First-principles data

| formula | space group | system | method | remark | result |
|---|---|---|---|---|---|
| tetragonal CoCu8 | I4/mmm | - | r²SCAN | - | unit-cell parameter a 7.589 Å; unit-cell parameter c 3.587 Å; ρ 9.119 g/cm3; average nearest-neighbor distance ⟨d_NN⟩ 2.529 Å; shortest interatomic contact 2.529 Å |
| orthorhombic PuPt (001) surface | Cmcm | 12.7 Å thick | PET-OMat-S (machine-learned potential) | - | E_surf 1.07 J m-2 |
| tetragonal Mg3Sc4Ru | P4/mmm | neutral H_i, 32-atom supercell, elemental reference states | BEEF-vdW | doubtful: it includes the strain energy of another functional's geometry | defect formation enthalpy ΔH_f -0.39 eV |
| rhombohedral HfBiTe | R-3m | sheet, 2L | r²SCAN+D3(BJ) | - | density of electronic states g(E) within roughly 0.2 eV on either side of the Fermi level 0.401 states/eV per atom |
| CuGa2PSe2 | I-4m2 | - | HSE06 | - | unit-cell parameter a 3.907 Å; unit-cell parameter c 16.94 Å; ρ 5.034 g/cm3; average nearest-neighbor distance ⟨d_NN⟩ 2.396 Å; average distance from Se to its 4 nearest neighbors 2.430 Å |
| rhombohedral Cu4Al3 (11-20) surface | R3m | 5.4 Å thick | PBEsol | - | E_surf 1.38 J m-2 |
| KCdAs | P4/nmm | (100) surface, 4.5 Å film | PBEsol | - | E_surf 0.40 J m-2 |
| Ti2Pd3Ag | P4mm | Zn substituting for Ag, 1 in 4 | LDA | - | density of electronic states g(E) within roughly 0.4 eV on either side of the Fermi level 0.591 states/eV per atom |
| CaHgI2 | R-3m | (11-20) surface, 19.7 Å film | HSEsol | - | IP 6.08 eV |
| tetragonal Na4UO5 (001) surface | I4/m | 4.6 Å thick | HSE06 | - | E_surf 0.50 J m-2 |
| D019 WCo3 | P6_3/mmc | Li_Co, site fraction 1/18 | PBEsol+DMFT | - | largest persistent d-electron local moment in the paramagnet 0.244 μ_B; highest instantaneous on-site magnetic moment of the d electrons 1.464 μ_B |
| monoclinic CoNiPtCu4 | C2/c | - | EAM (force field) | - | G_VRH 62.40 GPa; Young's modulus (Voigt–Reuss–Hill average) 166.2 GPa; maximum zone-centre phonon frequency ω_max of the modelled cell 296.7 cm⁻¹; excess enthalpy over a mechanical mixture of Immm CoPt2Cu4 and Immm CoNi2Cu4 -1.227 meV atom⁻¹; isotropic Poisson ratio (VRH) 0.332; longitudinal wave speed c_L in a polycrystal 4.617 km/s |
| α-TiCl3 | R-3 | sheet, 1 layer | r²SCAN+rVV10 | - | electron affinity 5.10 eV |
| orthorhombic Co2TiO4 (dicobalt titanate) | Imma | neutral Ti_Co (4-fold site), calculated in a cell of 28 atoms | r²SCAN | not the ground state | largest local spin magnetic moment μ_spin 2.551 μ_B |
| SiN2 | Pa-3 | (001) surface, 11.1 Å film | TASK | - | IP 5.87 eV |
| monoclinic Pd2Au2Ag3 | C2/m | - | r²SCAN | - | shortest interatomic contact 2.804 Å |
| tetragonal CdHg6ZnS8 | P-42m | neutral Zn_Hg (site 3 of 3), 32-atom supercell, elemental reference states | PBEsol | - | defect formation enthalpy ΔH_f -1.04 eV |
| Zr5Ag | P4/mmm | (101) surface, 9.2 Å film | HSE06 | - | density of electronic states g(E) within roughly 0.2 eV on either side of the Fermi level 0.853 states/eV per atom |
| full-Heusler TiRu2Si (110) surface | - | 14.7 Å thick | HISS | doubtful: it includes the strain energy of another functional's geometry | E_surf 3.20 J m-2 |
| chalcopyrite cadmium silicon diphosphide | - | Sb_P, site fraction 1/16 | HSE06 | - | unit-cell parameter a 5.738 Å; unit-cell parameter c 10.56 Å; ⟨d⟩ from the doped site to its 4 NNs 2.619 Å; ΔV_atom/V_atom 2.246 % |
| trigonal Ta2NbC3 | P-3m1 | neutral V_C (site 3 of 3), 48-atom supercell, elemental reference states | optB88-vdW | doubtful: it includes the strain energy of another functional's geometry | defect formation enthalpy ΔH_f 0.76 eV |
| Zr6PdSe2 | P-62m | (10-10) surface, 6.4 Å film | PBEsol | - | work function 3.63 eV |
| Zr4NiGa | P4/mcc | (101) surface, 8.2 Å film | PET-OMat-S (machine-learned potential) | - | E_surf 1.56 J m-2 |
| orthorhombic Cs2LiAgBrCl3 | Pmm2 | - | PBEsol | - | polycrystalline transverse sound velocity 1.260 km/s; Θ_D (elastic) 135.6 K |
| rhombohedral Ti2V2CN3 (11-20) surface | R-3m | 7.4 Å thick | v2-sregTM | - | density of electronic states g(E) within roughly 0.2 eV on either side of the Fermi level 0.584 states/eV per atom |
| monoclinic Sc3Cu2Ga9 | C2/m | Hf_Sc (next to 2 Cu and 10 Ga), site fraction 1/6 | r²SCAN+SOC | - | density of electronic states g(E) within roughly 0.4 eV on either side of the Fermi level 0.305 states/eV per atom |
| K3Ni2F7 | I4/mmm | Sr substituting for K (9-fold site), 1 in 6 | AM05 | not the ground state | total spin moment m_s of the cell 7 μ_B; largest local spin magnetic moment μ_spin 1.552 μ_B |
| tetragonal Mn2AlSi | I4/mmm | - | SOGGA | - | density of electronic states g(E) within roughly 0.2 eV on either side of the Fermi level 0.543 states/eV per atom; avg. Fermi velocity v_F 4.818 10⁵ m/s; spin polarisation near the Fermi level -38.79 %; largest local spin magnetic moment μ_spin 2.141 μ_B |
| tetragonal PdNi4Cu4 (100) surface | I4/mmm | 7.6 Å thick | PBEsol+SOC | doubtful: it includes the strain energy of another functional's geometry | E_surf 2.07 J m-2 |
| CsCO3 | R-3c | - | MACE-MPA-0 (machine-learned potential) | doubtful: it relaxed to a cell whose proportions differ from the given one's by over 8% | cell volume per atom 23.3 Å³ per atom |
| KRuO3 | P21/c | (010) surface, 8.2 Å film | HSE06 | - | E_surf 0.45 J m-2 |
| tetragonal FeCo5Al4 (110) surface | P4/mmm | 8.0 Å thick | PET-OMat-S (machine-learned potential) | - | E_surf 2.14 J m-2 |